Calculated properties

crystal  symmetry  functional  remark  ΔH$_f$ [eV per atom]
Li$_2$CrCl$_4$  C2/m, No. 12  SevenNet-l3i5 (machine-learned potential)  -  -1.48
SbTeO  I4/mmm, No. 139  r2SCAN  doubtful  -0.59